[HSE06] N5TiVZr3(010) in Imm2, no. 44, 8.9 Å thick film (remark: not the ground state; doubtful): electron spin polarization in an energy window around EF = -40.21 %
[MS2] Zr3Co2Au in P4/mmm: electron spin polarization in an energy window around EF = 31.10 %, maximum local spin moment = 1.468 Bohr magnetons